Relaxed structures from a DFT study of the step SiH2* → SiH* + H* (earlier: SiH4 dissociates at its bond to H, then the fragment gives H to the face) on bare Mo(110)

They can include metastable forms, forms that only their symmetry keeps from distorting, and reference structures, such as a clean host or a free molecule. Many lattices were held, and may come from another functional. Learned potentials proposed many of the starting structures, and made any amorphous part.

A slab (4 H, 64 Mo and 1 Si atoms), relaxed in r2SCAN+rVV10 with the first 32 atoms held:
69
Lattice="10.8912 0 0 -3.6304 10.2683 0 0 0 20" pbc="T T F"
Mo 0.908 1.284 4.75
Mo 3.63 1.284 4.75
Mo 6.353 1.284 4.75
Mo 9.076 1.284 4.75
Mo 0 3.851 4.75
Mo 2.723 3.851 4.75
Mo 5.446 3.851 4.75
Mo 8.168 3.851 4.75
Mo -0.908 6.418 4.75
Mo 1.815 6.418 4.75
Mo 4.538 6.418 4.75
Mo 7.261 6.418 4.75
Mo -1.815 8.985 4.75
Mo 0.908 8.985 4.75
Mo 3.63 8.985 4.75
Mo 6.353 8.985 4.75
Mo 0 0 6.973
Mo 2.723 0 6.973
Mo 5.446 0 6.973
Mo 8.168 0 6.973
Mo -0.908 2.567 6.973
Mo 1.815 2.567 6.973
Mo 4.538 2.567 6.973
Mo 7.261 2.567 6.973
Mo -1.815 5.134 6.973
Mo 0.908 5.134 6.973
Mo 3.63 5.134 6.973
Mo 6.353 5.134 6.973
Mo -2.723 7.701 6.973
Mo 0 7.701 6.973
Mo 2.723 7.701 6.973
Mo 5.446 7.701 6.973
Mo 0.901 1.28 9.184
Mo 3.63 1.28 9.21
Mo 6.346 1.288 9.182
Mo 9.076 1.288 9.21
Mo 0.007 3.848 9.209
Mo 2.74 3.838 9.215
Mo 5.448 3.852 9.21
Mo 8.19 3.877 9.167
Mo -0.917 6.425 9.193
Mo 1.82 6.412 9.209
Mo 4.539 6.424 9.184
Mo 7.254 6.429 9.205
Mo -1.828 8.987 9.205
Mo 0.89 8.956 9.167
Mo 3.626 8.983 9.21
Mo 6.339 8.995 9.214
Mo 2.69 0.036 11.317
Mo 10.863 0.03 11.323
Mo -0.86 2.551 11.341
Mo 0.885 5.15 11.315
Mo 6.308 5.152 11.318
Mo 9.058 5.162 11.322
Mo -2.72 7.699 11.331
Mo -0.033 7.709 11.322
Mo 2.754 7.661 11.342
Mo 5.408 7.717 11.323
Mo 8.151 0.012 11.405
Mo 1.827 2.574 11.358
Mo 7.291 2.622 11.361
Mo 3.627 5.12 11.358
Mo 1.774 10.222 11.361
Mo 4.588 2.532 11.455
H 8.704 3.503 12.425
H 1.414 8.596 12.425
H 3.242 3.483 12.491
Si 6.301 1.32 13.181
H 6.389 1.259 14.669

A slab (4 H, 64 Mo and 1 Si atoms), relaxed in rev-vdW-DF2 with the first 32 atoms held:
69
Lattice="10.8912 0 0 -3.6304 10.2683 0 0 0 20" pbc="T T F"
Mo 0.908 1.284 4.75
Mo 3.63 1.284 4.75
Mo 6.353 1.284 4.75
Mo 9.076 1.284 4.75
Mo 0 3.851 4.75
Mo 2.723 3.851 4.75
Mo 5.446 3.851 4.75
Mo 8.168 3.851 4.75
Mo -0.908 6.418 4.75
Mo 1.815 6.418 4.75
Mo 4.538 6.418 4.75
Mo 7.261 6.418 4.75
Mo -1.815 8.985 4.75
Mo 0.908 8.985 4.75
Mo 3.63 8.985 4.75
Mo 6.353 8.985 4.75
Mo 0 0 6.973
Mo 2.723 0 6.973
Mo 5.446 0 6.973
Mo 8.168 0 6.973
Mo -0.908 2.567 6.973
Mo 1.815 2.567 6.973
Mo 4.538 2.567 6.973
Mo 7.261 2.567 6.973
Mo -1.815 5.134 6.973
Mo 0.908 5.134 6.973
Mo 3.63 5.134 6.973
Mo 6.353 5.134 6.973
Mo -2.723 7.701 6.973
Mo 0 7.701 6.973
Mo 2.723 7.701 6.973
Mo 5.446 7.701 6.973
Mo 0.901 1.281 9.179
Mo 3.631 1.282 9.206
Mo 6.346 1.289 9.176
Mo 9.077 1.287 9.205
Mo 0.006 3.847 9.204
Mo 2.74 3.838 9.209
Mo 5.447 3.85 9.206
Mo 8.19 3.877 9.161
Mo -0.918 6.425 9.188
Mo 1.821 6.413 9.204
Mo 4.538 6.424 9.179
Mo 7.253 6.428 9.201
Mo -1.828 8.988 9.2
Mo 0.89 8.956 9.161
Mo 3.627 8.982 9.205
Mo 6.339 8.995 9.209
Mo 2.689 0.034 11.31
Mo 10.863 0.028 11.321
Mo -0.858 2.549 11.335
Mo 7.292 2.625 11.348
Mo 0.885 5.15 11.307
Mo 6.31 5.154 11.31
Mo 9.057 5.161 11.318
Mo -2.722 7.701 11.326
Mo -0.032 7.71 11.318
Mo 2.757 7.66 11.335
Mo 5.409 7.718 11.321
Mo 1.771 10.22 11.348
Mo 8.151 0.012 11.394
Mo 4.584 2.534 11.444
Mo 1.826 2.575 11.353
Mo 3.626 5.121 11.353
H 8.71 3.494 12.435
H 1.424 8.593 12.435
H 3.251 3.477 12.504
Si 6.301 1.32 13.179
H 6.385 1.261 14.679

A slab (4 H, 64 Mo and 1 Si atoms), relaxed in PBEsol with the first 32 atoms held:
69
Lattice="10.8912 0 0 -3.6304 10.2683 0 0 0 20" pbc="T T F"
Mo 0.908 1.284 4.75
Mo 3.63 1.284 4.75
Mo 6.353 1.284 4.75
Mo 9.076 1.284 4.75
Mo 0 3.851 4.75
Mo 2.723 3.851 4.75
Mo 5.446 3.851 4.75
Mo 8.168 3.851 4.75
Mo -0.908 6.418 4.75
Mo 1.815 6.418 4.75
Mo 4.538 6.418 4.75
Mo 7.261 6.418 4.75
Mo -1.815 8.985 4.75
Mo 0.908 8.985 4.75
Mo 3.63 8.985 4.75
Mo 6.353 8.985 4.75
Mo 0 0 6.973
Mo 2.723 0 6.973
Mo 5.446 0 6.973
Mo 8.168 0 6.973
Mo -0.908 2.567 6.973
Mo 1.815 2.567 6.973
Mo 4.538 2.567 6.973
Mo 7.261 2.567 6.973
Mo -1.815 5.134 6.973
Mo 0.908 5.134 6.973
Mo 3.63 5.134 6.973
Mo 6.353 5.134 6.973
Mo -2.723 7.701 6.973
Mo 0 7.701 6.973
Mo 2.723 7.701 6.973
Mo 5.446 7.701 6.973
Mo 6.346 1.288 9.148
Mo 8.191 3.879 9.136
Mo 0.888 8.954 9.135
Mo 0.901 1.28 9.157
Mo 3.631 1.281 9.181
Mo 9.077 1.287 9.181
Mo 0.007 3.847 9.181
Mo 2.74 3.838 9.184
Mo 5.448 3.851 9.181
Mo -0.917 6.424 9.164
Mo 1.82 6.412 9.181
Mo 4.539 6.424 9.157
Mo 7.253 6.429 9.177
Mo -1.828 8.988 9.177
Mo 3.627 8.982 9.181
Mo 6.338 8.996 9.186
Mo 2.691 0.031 11.26
Mo 8.148 0.014 11.341
Mo 10.864 0.029 11.266
Mo -0.86 2.551 11.283
Mo 1.827 2.572 11.297
Mo 7.294 2.629 11.291
Mo 0.89 5.146 11.256
Mo 3.629 5.12 11.297
Mo 6.313 5.153 11.26
Mo 9.06 5.161 11.263
Mo -0.031 7.707 11.263
Mo 2.753 7.661 11.283
Mo 5.408 7.717 11.266
Mo 8.167 7.702 11.271
Mo 1.768 10.216 11.291
Mo 4.584 2.534 11.388
H 3.245 3.481 12.418
H 8.702 3.5 12.358
H 1.416 8.598 12.358
Si 6.302 1.319 13.1
H 6.387 1.26 14.602
